Simulation summary

| compound | case | theory | remark | log₁₀ of the uptake-rate ratio of TiSi2(001) to SiO2 at 250 °C |
|---|---|---|---|---|
| clean (001) surface of C54-phase TiSi2 compared with an amorphous SiO2 surface bearing 4.1 OH/nm² | initial uptake of MoCl5 after the inhibitor butanal (100 Pa; a layer with a one-molecule gap in each cell wherever it stays), partial pressure of the precursor: 10 Pa | transition-state theory on rev-vdW-DF2//r²SCAN+rVV10 (no better than guessing on published processes) | this method missed its lab check on sticking probabilities; first steps on ideal surfaces, not a film's selectivity; one patch of a glass that a learned potential made; the slab has a lower form; this approach missed its lab check on selectivity | 2.0 |